DFT results

monoclinic NaUI₄ in C2/m | r²SCAN+rVV10 | hole effective mass parallel to the layers 4.6 m0 | effective hole mass for density of states calculations 7.6 m0 | effective density of states in the valence band at 300 K 5.2e+20 per cm³ | ΔE to next VB (same spin) 0.00 eV | absolute VBM↑–VBM↓ separation 1.94 eV